Computed values

r²SCAN on r²SCAN+rVV10 geometries gives a surface Hf atom (bonded to 6 O, and to S of the adsorbate; 1.8 Å below the adsorbate-free surface's top heavy atom) beside intact adsorbed H2S on hydroxylated monoclinic HfO2(-111) surface (2.3 terminal OH/nm², 2.3 bridging OH/nm²) (adsorbed at an areal density of 0.76/nm²) a Bader atomic charge q(Hf) in the electronic ground state of 2.62 e and a final-state Bader charge of Hf, including the core-hole charge of 2.74 e.